DFT results

## Cd4BeS5 in I-4
HSE06 results
calculated band gap: 2.64 eV

## Ge2 Mg2 Rh1 (0 1 0) surface in C2/m, No. 12
r2SCAN results
surface energy: 1.08 J/m2

## Ag7 Cd4 Ge4 In1 S16 in P1, No. 1
r2SCANh results
magnetic moment: 0.00 μB/atom

## Cd1 Mg3 S4 in R$\bar{3}$m, No. 166
r2SCAN+rVV10 results
bulk modulus: 83 GPa